compound	space group	method	cohesive energy gain due to electron correlation [eV per atom]
Ca2BeN2	I4/mmm	derived from AFQMC on cohesion (with the RPA's size correction)	1.76
thortveitite-type indium pyrosilicate	-	derived from AFQMC on cohesion (with the RPA's size correction)	1.92
hexagonal SiSb	P6̄m2, #187	derived from AFQMC on cohesion (with the RPA's size correction)	1.95
orthorhombic disilicon dinitride oxide	Cmc2₁, #36	derived from AFQMC on cohesion (with the RPA's size correction)	2.09
cubic ordered Mg₀.₂₅Zn₀.₇₅S	P4̄3m, #215	derived from AFQMC on cohesion (with the RPA's size correction)	1.14
tetragonal CuZn₂GaTe₄	I4̄2m, #121	derived from AFQMC on cohesion (with the RPA's size correction)	1.37
CuAlSeS	Pmm2	derived from AFQMC on cohesion (with the RPA's size correction)	1.68
ilmenite-type cadmium metastannate	-	derived from AFQMC on cohesion (with the RPA's size correction)	1.98
trigonal SrMg₂(PO₄)₂	P3̄, #147	derived from AFQMC on cohesion (with the RPA's size correction)	1.80
orthorhombic Sr₃SnS₄	Pmmm, #47	derived from AFQMC on cohesion (with the RPA's size correction)	1.51
Mg2ZnO3	Immm	derived from AFQMC on cohesion (with the RPA's size correction)	1.57
tetragonal lithium metaaluminate	P4₁2₁2, #92	derived from AFQMC on cohesion (with the RPA's size correction)	1.60
B1 strontia	-	derived from AFQMC on cohesion (with the RPA's size correction)	1.88
cubic cadmium(II) selenide	F4̄3m, #216	derived from AFQMC on cohesion (with the RPA's size correction)	1.03
orthorhombic BaZn₂O₃	Immm, #71	derived from AFQMC on cohesion (with the RPA's size correction)	1.76
CdAsP	I212121	derived from AFQMC on cohesion (with the RPA's size correction)	1.70
Sr3CdS4	Pmmm	derived from AFQMC on cohesion (with the RPA's size correction)	1.26
orthorhombic AgAlSeS	Pmm2, #25	derived from AFQMC on cohesion (with the RPA's size correction)	1.49
MgCdO2	R-3m	derived from AFQMC on cohesion (with the RPA's size correction)	1.66